DFT results

compound & symmetry & case & theory & remark & result \\
\hline
calcium yttrium lithium sulfide CaYLiS3 & C2/m, no. 12 & - & SevenNet-l3i5 (machine-learned potential) & - & formation energy -1.9 eV per atom \\
Ca2NiPd intermetallic & Fm-3m, no. 225 & on the lattice of Ca2PtPd & HSEsol & doubtful & magnetic moment per atom 0.1 Bohr magnetons per atom \\